DFT (PBE) run on trigonal Al₂InAsSb₂ [P3m1] (remark: doubtful) finished: elastic tensor component C44 = 24.13 GPa, Poisson's ratio (Voigt–Reuss–Hill average) = 0.291, Vickers hardness predicted by an empirical model = 3.556 GPa, polycrystalline P-wave velocity = 4.197 km/s, transverse acoustic velocity vT in polycrystalline form = 2.279 km/s, elastic Debye temperature θD = 244.3 K
DFT (PBE) run on rock-salt manganese telluride (remark: not the ground state) finished: bulk modulus B0 = 43 GPa; vs measured: MnTe (P63/mmc): bulk modulus 54 GPa